[r²SCAN+rVV10] C6H10Cl6O2 [#14]: C44 = 3.5 GPa, C55 = 4.1 GPa, C66 = 5.5 GPa, C15 = -1.6 GPa, C25 = 1.1 GPa, C35 = 0.9 GPa
[r2SCAN meta-GGA] Zn4Er8Ba5O21 [#87]: C11 = 244 GPa, C12 = 82.5 GPa, C13 = 70.8 GPa, C33 = 304 GPa, C44 = 45.4 GPa, C66 = 64.8 GPa
[r2SCAN meta-GGA] Sn2Cu4Ba [#140]: C11 = 138 GPa, C12 = 39.5 GPa, C13 = 43.8 GPa, C33 = 175 GPa, C44 = 33.2 GPa, C66 = 19.2 GPa
[r²SCAN+U] TiMn2F8 [#12]: C46 = 0.9 GPa
[r2SCAN meta-GGA] RuGdO4 [#2]: C45 = -8.3 GPa, C46 = -3.7 GPa, C56 = -11.9 GPa
[r2SCAN meta-GGA] Ni3SnSe2S2 [C2]: C46 = 0.6 GPa
[r²SCAN+rVV10] Ga2Te5 [#12]: C46 = -2.8 GPa
[r2SCAN meta-GGA] YBaF5 [#15]: C44 = 31.1 GPa, C55 = 54.9 GPa, C66 = 24.0 GPa, C15 = 4.1 GPa, C25 = 13.3 GPa, C35 = 4.9 GPa
[r2SCAN meta-GGA] GaY3OS [#11]: C46 = 2.2 GPa
[r2SCAN meta-GGA] Y2MoSiO8 [I-4] (remark: elastically unstable): C16 = 60.2 GPa
[r²SCAN+U+rVV10] VCl3 [#2]: C11 = 62.2 GPa, C12 = 21.0 GPa, C13 = 4.7 GPa, C22 = 62.0 GPa, C23 = 5.3 GPa, C33 = 25.7 GPa
[r2SCAN meta-GGA] Cu2Yb [#194]: C11 = 123 GPa, C12 = 64.5 GPa, C13 = 61.3 GPa, C33 = 148 GPa, C44 = 38.6 GPa
[r²SCAN+U] hexagonal MnLiBO3: C11 = 207 GPa, C12 = 76.9 GPa, C13 = 56.1 GPa, C33 = 151 GPa, C44 = 11.8 GPa
[r²SCAN+rVV10] Bi2Mg [#139] (remark: elastically unstable): C11 = 20.1 GPa, C12 = 71.2 GPa, C13 = 11.8 GPa, C33 = 56.2 GPa, C44 = 10.5 GPa, C66 = 15.5 GPa
[r2SCAN meta-GGA] CaVSbO6 [P-31c]: C11 = 253 GPa, C12 = 133 GPa, C13 = 60.0 GPa, C33 = 117 GPa, C44 = 44.5 GPa, C15 = 18.1 GPa
[r2SCAN meta-GGA] PrB2O4Cl [#2]: C11 = 241 GPa, C12 = 69.2 GPa, C13 = 24.3 GPa, C22 = 196 GPa, C23 = 34.0 GPa, C33 = 112 GPa
[r²SCAN+rVV10] C13H18N2O7 [#1]: C45 = -0.1 GPa, C46 = -3.6 GPa, C56 = 0.7 GPa
[r2SCAN meta-GGA] InPt2Eu2 [#15]: C44 = 26.6 GPa, C55 = 33.5 GPa, C66 = 31.1 GPa, C15 = -9.9 GPa, C25 = 1.2 GPa, C35 = -5.1 GPa
[r²SCAN+rVV10] WMoTe4 [Cm]: C44 = 48.8 GPa, C55 = 11.8 GPa, C66 = 19.4 GPa, C15 = 0.6 GPa, C25 = -1.9 GPa, C35 = -29.6 GPa
[r2SCAN meta-GGA] Y6ON5 [#12]: C46 = 2.8 GPa
[r2SCAN meta-GGA] Zn2Co [#63]: C11 = 268 GPa, C12 = 83.1 GPa, C13 = 63.2 GPa, C22 = 226 GPa, C23 = 82.4 GPa, C33 = 257 GPa
[r2SCAN meta-GGA] La4Y3In4 [Immm]: C11 = 68.0 GPa, C12 = 27.3 GPa, C13 = 31.3 GPa, C22 = 88.2 GPa, C23 = 32.6 GPa, C33 = 103 GPa
[r²SCAN+rVV10] C12H14N4O3 [#2]: C11 = 25.6 GPa, C12 = 8.3 GPa, C13 = 8.2 GPa, C22 = 20.5 GPa, C23 = 7.2 GPa, C33 = 22.8 GPa
[r2SCAN meta-GGA] ordered Hf0.5Ti0.5TaB2 [#25]: C11 = 511 GPa, C12 = 143 GPa, C13 = 142 GPa, C22 = 469 GPa, C23 = 130 GPa, C33 = 433 GPa
[r²SCAN+U] SnMn2BiO6 [#1]: C44 = 48.3 GPa, C55 = 54.9 GPa, C66 = 62.6 GPa, C14 = 10.0 GPa, C15 = -1.5 GPa, C16 = 10.1 GPa
[r2SCAN meta-GGA] Be2RbP3O10 [#15]: C11 = 111 GPa, C12 = 43.4 GPa, C13 = 15.0 GPa, C22 = 85.4 GPa, C23 = 15.1 GPa, C33 = 67.1 GPa
[r2SCAN meta-GGA] MoRh2Pt4 [C2/m]: C44 = 152 GPa, C55 = 104 GPa, C66 = 157 GPa, C15 = -16.0 GPa, C25 = 0.6 GPa, C35 = 22.3 GPa
[r2SCAN meta-GGA] AuRu5Y6 [#71]: C44 = 41.9 GPa, C55 = 63.2 GPa, C66 = 40.5 GPa
[r²SCAN+rVV10] C4H6CaN6O8P2 [#14]: C44 = 30.8 GPa, C55 = 18.1 GPa, C66 = 14.2 GPa, C15 = -19.6 GPa, C25 = 2.0 GPa, C35 = -3.4 GPa
[r2SCAN meta-GGA] CuPdMn2Sb2 [#160]: C11 = 145 GPa, C12 = 70.5 GPa, C13 = 63.9 GPa, C33 = 157 GPa, C44 = 32.4 GPa, C14 = -10.9 GPa
[r2SCAN meta-GGA] Y4CNSe2 [#10]: C44 = 83.6 GPa, C55 = 82.7 GPa, C66 = 69.9 GPa, C15 = -14.4 GPa, C25 = 14.1 GPa, C35 = 0.5 GPa
[r²SCAN+rVV10] AsI3F6 [P-1]: C44 = 3.5 GPa, C55 = 7.6 GPa, C66 = 12.1 GPa, C14 = -0.7 GPa, C15 = 0.9 GPa, C16 = 5.1 GPa